Simulation summary

According to r2SCAN meta-GGA, the (111) surface of fcc Ag has a H$_{2}$O adsorption energy (r2SCAN) of -0.23 eV, a NH$_{3}$ adsorption energy (r2SCAN) of -0.38 eV and a H$_{2}$O adsorption energy minus NH$_{3}$ adsorption energy with the r2SCAN meta-GGA functional of 0.15 eV. According to r2SCAN meta-GGA, the (111) surface of Cu$_{3}$CrTe$_{4}$ [P$\bar{4}$3m] has a H$_{2}$O adsorption energy (r2SCAN) of -0.81 eV, a NH$_{3}$ adsorption energy (r2SCAN) of -1.24 eV and a H$_{2}$O adsorption energy minus NH$_{3}$ adsorption energy with the r2SCAN meta-GGA functional of 0.429 eV. At the r2SCAN meta-GGA level, the (001) surface of epsilon-Ag$_{3}$Sn [Pmmn] shows a H$_{2}$O adsorption energy (r2SCAN) of -0.29 eV, a NH$_{3}$ adsorption energy (r2SCAN) of -0.45 eV and a H$_{2}$O adsorption energy minus NH$_{3}$ adsorption energy with the r2SCAN meta-GGA functional of 0.159 eV. According to r2SCAN meta-GGA, the (011) surface of RhSb [Pnma] has a H$_{2}$O adsorption energy (r2SCAN) of -0.32 eV, a NH$_{3}$ adsorption energy (r2SCAN) of -0.64 eV and a H$_{2}$O adsorption energy minus NH$_{3}$ adsorption energy with the r2SCAN meta-GGA functional of 0.322 eV. According to r2SCAN meta-GGA, B2 NiSi has a H$_{2}$O adsorption energy (r2SCAN) of -0.19 eV. According to r2SCAN meta-GGA, the (100) surface of TiCoNi2 [Amm2] has a H$_{2}$O adsorption energy (r2SCAN) of -0.97 eV, a NH$_{3}$ adsorption energy (r2SCAN) of -1.28 eV and a H$_{2}$O adsorption energy minus NH$_{3}$ adsorption energy with the r2SCAN meta-GGA functional of 0.309 eV. According to r2SCAN meta-GGA, the (10$\bar{1}$0) surface of PrNi$_{5}$Sn [P6$_{3}$/mmc] has a H$_{2}$O adsorption energy (r2SCAN) of -0.73 eV, a NH$_{3}$ adsorption energy (r2SCAN) of -0.96 eV and a H$_{2}$O adsorption energy minus NH$_{3}$ adsorption energy with the r2SCAN meta-GGA functional of 0.225 eV. According to r2SCAN meta-GGA, the (010) surface of TiSnO4 [Cmmm] has a H$_{2}$O adsorption energy (r2SCAN) of -1.15 eV. According to r2SCAN meta-GGA, ZrWSi [Pnma] has a H$_{2}$O adsorption energy (r2SCAN) of -0.93 eV, a NH$_{3}$ adsorption energy (r2SCAN) of -1.21 eV and a H$_{2}$O adsorption energy minus NH$_{3}$ adsorption energy with the r2SCAN meta-GGA functional of 0.281 eV. According to r2SCAN meta-GGA, the (10$\bar{1}$0) surface of Ru$_{2}$B$_{3}$ [P6$_{3}$/mmc] has a H$_{2}$O adsorption energy (r2SCAN) of -0.73 eV, a NH$_{3}$ adsorption energy (r2SCAN) of -1.53 eV and a H$_{2}$O adsorption energy minus NH$_{3}$ adsorption energy with the r2SCAN meta-GGA functional of 0.796 eV. At the r2SCAN meta-GGA level, the (001) surface of TaCu$_{3}$ [Pmmn] (slab: large) shows a H$_{2}$O adsorption energy (r2SCAN) of -0.70 eV, a NH$_{3}$ adsorption energy (r2SCAN) of -1.05 eV and a H$_{2}$O adsorption energy minus NH$_{3}$ adsorption energy with the r2SCAN meta-GGA functional of 0.35 eV. According to r2SCAN meta-GGA, the (101) surface of orthorhombic Ba$_{2}$SiO$_{4}$ [Pnma] has a H$_{2}$O adsorption energy (r2SCAN) of -1.04 eV. According to r2SCAN meta-GGA, the (001) surface of CuAg$_{9}$ [P4/mmm] has a H$_{2}$O adsorption energy (r2SCAN) of -0.26 eV, a NH$_{3}$ adsorption energy (r2SCAN) of -0.39 eV and a H$_{2}$O adsorption energy minus NH$_{3}$ adsorption energy with the r2SCAN meta-GGA functional of 0.128 eV. According to r2SCAN meta-GGA, the (10$\bar{1}$0) surface of MnCu$_{4}$In [P6$_{3}$mc] has a H$_{2}$O adsorption energy (r2SCAN) of -0.70 eV, a NH$_{3}$ adsorption energy (r2SCAN) of -1.00 eV and a H$_{2}$O adsorption energy minus NH$_{3}$ adsorption energy with the r2SCAN meta-GGA functional of 0.298 eV. According to r2SCAN meta-GGA, the (001) surface of Zr$_{2}$CoNi [Amm2] has a H$_{2}$O adsorption energy (r2SCAN) of -0.92 eV, a NH$_{3}$ adsorption energy (r2SCAN) of -1.11 eV and a H$_{2}$O adsorption energy minus NH$_{3}$ adsorption energy with the r2SCAN meta-GGA functional of 0.193 eV. At the r2SCAN meta-GGA level, the (111) surface of Ni6AlSi [Fm-3m] (slab: large) shows a H$_{2}$O adsorption energy (r2SCAN) of -0.48 eV, a NH$_{3}$ adsorption energy (r2SCAN) of -0.89 eV and a H$_{2}$O adsorption energy minus NH$_{3}$ adsorption energy with the r2SCAN meta-GGA functional of 0.407 eV. At the r2SCAN meta-GGA level, the (210) surface of NdRhGe [Pnma] (slab: large) shows a H$_{2}$O adsorption energy (r2SCAN) of -1.06 eV, a NH$_{3}$ adsorption energy (r2SCAN) of -0.96 eV and a H$_{2}$O adsorption energy minus NH$_{3}$ adsorption energy with the r2SCAN meta-GGA functional of -0.10 eV. At the r2SCAN meta-GGA level, the (131) surface of TiCoB$_{3}$ [Cmcm] (slab: large) shows a H$_{2}$O adsorption energy (r2SCAN) of -0.85 eV, a NH$_{3}$ adsorption energy (r2SCAN) of -1.18 eV and a H$_{2}$O adsorption energy minus NH$_{3}$ adsorption energy with the r2SCAN meta-GGA functional of 0.325 eV. According to r2SCAN meta-GGA, the (301) surface of RuIr$_{8}$ [I4/mmm] has a H$_{2}$O adsorption energy (r2SCAN) of -0.67 eV, a NH$_{3}$ adsorption energy (r2SCAN) of -1.23 eV and a H$_{2}$O adsorption energy minus NH$_{3}$ adsorption energy with the r2SCAN meta-GGA functional of 0.563 eV. According to r2SCAN meta-GGA, the (131) surface of TiCo$_{5}$ [Cmmm] has a H$_{2}$O adsorption energy (r2SCAN) of -0.89 eV. At the r2SCAN meta-GGA level, the (110) surface of Heusler Co2MnSi [Fm-3m] shows a H$_{2}$O adsorption energy (r2SCAN) of -0.49 eV, a NH$_{3}$ adsorption energy (r2SCAN) of -0.79 eV and a H$_{2}$O adsorption energy minus NH$_{3}$ adsorption energy with the r2SCAN meta-GGA functional of 0.30 eV. At the r2SCAN meta-GGA level, the (001) surface of Mn$_{3}$Co$_{4}$Ga [I4/mmm] shows a H$_{2}$O adsorption energy (r2SCAN) of -0.57 eV, a NH$_{3}$ adsorption energy (r2SCAN) of -0.88 eV and a H$_{2}$O adsorption energy minus NH$_{3}$ adsorption energy with the r2SCAN meta-GGA functional of 0.315 eV. According to r2SCAN meta-GGA, the (110) surface of Ta$_{2}$MoIr [Fm$\bar{3}$m] has a H$_{2}$O adsorption energy (r2SCAN) of -0.98 eV, a NH$_{3}$ adsorption energy (r2SCAN) of -1.35 eV and a H$_{2}$O adsorption energy minus NH$_{3}$ adsorption energy with the r2SCAN meta-GGA functional of 0.365 eV. According to r2SCAN meta-GGA, the (111) surface of L12 FeNi$_{3}$ has a H$_{2}$O adsorption energy (r2SCAN) of -0.52 eV, a NH$_{3}$ adsorption energy (r2SCAN) of -0.90 eV and a H$_{2}$O adsorption energy minus NH$_{3}$ adsorption energy with the r2SCAN meta-GGA functional of 0.373 eV.